Formula & Case & Method & Remark & Result \\
\hline
Sc,Ta co-doped antipolar orthorhombic Pbca Hf₀.₅Zr₀.₅O₂ with 6.25% Sc and 6.25% Ta on the cation sites & zero stress, one Hf₁₄Zr₁₄Sc₂Ta₂O₆₄ special quasirandom structure (SQS) & HSE06 on r2SCAN+rVV10 geometries & not checked against measurements & computed band gap (counting any defect levels) 5.3 eV \\
boron-doped wurtzite Al₀.₇₅Sc₀.₂₅N (8.33% of cation sites) & (0001)-oriented film at -1% biaxial strain, single Al₃₂Sc₁₂B₄N₄₈ special quasirandom structure, lowest unconstrained polarization-switching path found for 48 formula units & HSE06 on r2SCAN+rVV10 geometries & - & computed band gap (at the transition state) 3.9 eV \\
tetragonal (P42/nmc) ZrO2 with Sr on 3.12% of the cation sites and compensating vacancies on 1.56% of the O sites & clamped to the polar phase's (001) plane at -1% biaxial strain, in its own lowest orientation, one quasi-random Zr31SrO63 cell & r2SCAN+rVV10 & not checked against measurements & computed band gap (counting any defect levels) 4.4 eV \\
bilayer of WSSe (S-W-Se from the bottom) on MoSSe (S-Mo-Se from the bottom) in AbA BcB stacking & stacking written from the bottom layer up, anion sites capitalized, lattice mismatch fully accommodated by strain & r2SCAN+rVV10 & not checked against measurements & computed band gap 1.2 eV \\
rock salt-type Al₀.₇₅Sc₀.₂₅N:Y (8.33% of cations) & zero stress, one Al₃₂Sc₁₂Y₄N₄₈ special quasirandom structure (SQS) & HSE06 on r2SCAN+rVV10 geometries & this method missed its lab check & computed band gap (counting any defect levels) 2.3 eV \\
layered hexagonal (held flat) GaN with Ca on 8.33% of the cation sites and Ge on 8.33% of the cation sites & stress-free, one quasi-random Ga40Ca4Ge4N48 cell & LDA & the same calculation in HSE06 missed its lab check & computed band gap (counting any defect levels) 1.3 eV \\
perovskite BaTiO₃ with 5 Ti replaced by Zr in a supercell of 8 formula units & one quasi-random cell, stress-free, space group Pm & LDA & not checked against measurements; functionals give different space groups & computed band gap 2.6 eV \\
rock salt Al0.75Sc0.25N with Zr on 6.25% of the cation sites and compensating vacancies on 2.08% of the cation sites & stress-free, one quasi-random Al32Sc12Zr3N48 cell & HSE06 on r2SCAN+rVV10 geometries & this method missed its lab check & computed band gap (counting any defect levels) 2.1 eV \\
Mg:ZrO₂ in the antipolar Pbca phase, 3.12 cation% Mg, with compensating V_O on 1.56% of O sites & in-plane lattice fixed to the polar phase's (001) plane at -2% biaxial strain, most stable orientation of this phase, one Zr₃₁MgO₆₃ special quasirandom structure & HSE06 on r2SCAN+rVV10 geometries & not checked against measurements & computed band gap (counting any defect levels) 5.2 eV \\
Al:Hf₀.₅Zr₀.₅O₂ in the antipolar Pbca phase, 6.25 cation% Al, with compensating V_O on 1.56% of O sites & in-plane lattice fixed to the polar phase's (111) plane at +2% biaxial strain, most stable orientation of this phase, one Hf₁₅Zr₁₅Al₂O₆₃ special quasirandom structure & HSE06 on r2SCAN+rVV10 geometries & not checked against measurements & computed band gap (counting any defect levels) 5.4 eV \\
Gd-doped monoclinic ZrO₂ (P21/c) with Gd on 6.25% of cation sites and charge-compensating vacancies on 1.56% of O sites & in-plane lattice fixed to the polar phase's (001) plane at +2% biaxial strain, most stable orientation of this phase, one Zr₃₀Gd₂O₆₃ special quasirandom structure & HSE06 on r2SCAN+rVV10 geometries & not checked against measurements; 4f levels left out & computed band gap (counting any defect levels) 5.2 eV \\
Al- and Ta-codoped o-ZrO₂ (Pca2₁), Al at 12.5% and Ta at 12.5% of the cation sublattice & zero stress, one Zr₂₄Al₄Ta₄O₆₄ special quasirandom structure (SQS) & PBEsol & not checked against measurements & computed band gap (counting any defect levels) 3.6 eV \\
nitrogen-doped, oxygen-deficient rutile TiO₂ (2 N_O and 1 O vacancy per 8-formula-unit supercell) & most stable configuration found, fully relaxed cell, orthorhombic Imm2 & LDA & not checked against measurements & computed band gap 1.8 eV \\
cubic zinc-blende Ga₀.₇₅Sc₀.₂₅N with 33.3% of the cations substituted by Al & zero stress, one Ga₂₀Al₁₆Sc₁₂N₄₈ special quasirandom structure (SQS) & r²SCAN & the same calculation in HSE06 missed its lab check & computed band gap (counting any defect levels) 3.4 eV \\
a 5-layer stack of MoSe2 in AbA BcB CaC AbA BcB stacking & sites lettered from the bottom, anions in capitals & optB86b-vdW & not checked against measurements & computed band gap 0.9 eV \\
Hf₀.₅Zr₀.₅O₂ in the tetragonal P42/nmc structure with Al replacing 12.5% of the cations, charge-balanced by vacancies on 3.12% of the O sites & in-plane lattice fixed to the polar phase's (111) plane at -2% biaxial strain, most stable orientation of this phase, one Hf₁₄Zr₁₄Al₄O₆₂ special quasirandom structure & HSE06 on r2SCAN+rVV10 geometries & not checked against measurements; the tetragonal cell is distorted, and is tetragonal only on average & computed band gap (counting any defect levels) 5.4 eV \\
wurtzite AlN with Sc on 41.7% of the cation sites & (0001) film at -1% biaxial strain, one quasi-random Al28Sc20N48 cell, uniform polarization reversal through the layered hexagonal structure & HSE06 on r2SCAN+rVV10 geometries & - & computed band gap (at the transition state) 2.3 eV \\
polar orthorhombic (Pca21) Hf0.5Zr0.5O2 with Ce on 25% of the cation sites & stress-free, one quasi-random Hf12Zr12Ce8O64 cell, uniform polarization reversal through the tetragonal structure & HSE06 on r2SCAN+rVV10 geometries & - & computed band gap (at the transition state) 3.8 eV \\
Mg/Ta co-substituted AlN in the layered hexagonal phase, kept flat, with cation-site fractions of 8.33% and 4.17%, respectively & zero stress, one Al₄₂Mg₄Ta₂N₄₈ special quasirandom structure (SQS) & LDA & the same calculation in HSE06 missed its lab check & computed band gap (counting any defect levels) 1.7 eV \\
Y:ZrO₂ in the antipolar Pbca phase, 6.25 cation% Y, with compensating V_O on 1.56% of O sites & in-plane lattice fixed to the polar phase's (111) plane at -3% biaxial strain, most stable orientation of this phase, one Zr₃₀Y₂O₆₃ special quasirandom structure & HSE06 on r2SCAN+rVV10 geometries & not checked against measurements & computed band gap (counting any defect levels) 4.7 eV \\
P42/nmc-phase HfO₂ with 12.5% Al and 6.25% Ge cation substitution, compensated by vacancies on 3.12% of the O sites & zero stress, one Hf₂₆Al₄Ge₂O₆₂ special quasirandom structure (SQS) & r²SCAN & not checked against measurements; the tetragonal cell is distorted, and is tetragonal only on average & computed band gap (counting any defect levels) 4.6 eV \\
Al₀.₇₅Sc₀.₂₅N in the zinc blende structure with beryllium occupying 18.8% of the cation sites and compensating vacancies at 6.25% of the nitrogen sites & zero stress, one Al₂₇Sc₁₂Be₉N₄₅ special quasirandom structure (SQS) & HSE06 on r2SCAN+rVV10 geometries & this method missed its lab check & computed band gap (counting any defect levels) 2.4 eV \\
2L WSSe (SeWS–SWSe, AbA BcB stacking) & site order: bottom to top, uppercase = anion & HSE06 on r2SCAN+rVV10 geometries & not checked against measurements & computed band gap 1.7 eV \\
Si-substituted anatase TiO₂ (1 Si on Ti sites per 16 formula units) & P4̄m2, stress-free & DD-PBE0 on r2SCAN+rVV10 geometries & not checked against measurements & computed band gap 3.4 eV \\
La+W co-substituted ZrO₂ with the tetragonal P42/nmc structure (cation-site fractions: 6.25% La, 3.12% W) & zero stress, one Zr₂₉La₂WO₆₄ special quasirandom structure (SQS) & HSE06 & not checked against measurements & computed band gap (counting any defect levels) 4.6 eV \\
tetragonal (P42/nmc) HfO2 with Gd on 12.5% of the cation sites and compensating vacancies on 3.12% of the O sites & stress-free, one quasi-random Hf28Gd4O62 cell & LDA & not checked against measurements; the tetragonal cell is distorted, and is tetragonal only on average; 4f levels left out & computed band gap (counting any defect levels) 4.3 eV \\
monoclinic (P21/c) Hf0.5Zr0.5O2 with In on 3.12% of the cation sites and Ta on 3.12% of the cation sites & stress-free, one quasi-random Hf15Zr15InTaO64 cell & HSE06 on r2SCAN+rVV10 geometries & not checked against measurements & computed band gap (counting any defect levels) 5.2 eV \\
tetragonal P42/nmc HfO₂ & no applied stress or strain & r²SCAN & - & computed band gap 5.2 eV \\
perovskite SrTiO₃ with 1 Bi_Sr and 1 Na_Sr substitutions in 4 formula units & most stable of the arrangements considered, mechanically free, symmetry Pm & PBEsol & not checked against measurements & computed band gap 2.3 eV \\
Sr/Sn co-substituted AlN in the layered hexagonal phase, kept flat, with cation-site fractions of 4.17% and 4.17%, respectively & zero stress, one Al₄₄Sr₂Sn₂N₄₈ special quasirandom structure (SQS) & HSE06 on r2SCAN+rVV10 geometries & this method missed its lab check & computed band gap (counting any defect levels) 3.6 eV \\
perovskite SrTiO₃ with 1 Ti replaced by Zr in a supercell of 4 formula units & P1 phase, (110) film, biaxial strain of +2% & HSE06 on r2SCAN+rVV10 geometries & not checked against measurements; for one orientation of the dopants & computed band gap 4.0 eV \\
antipolar orthorhombic (Pbca) HfO2 with V on 3.12% of the cation sites and N on 1.56% of the anion sites & stress-free, one quasi-random Hf31VO63N cell & HSE06 on r2SCAN+rVV10 geometries & not checked against measurements & computed band gap (counting any defect levels) 3.9 eV \\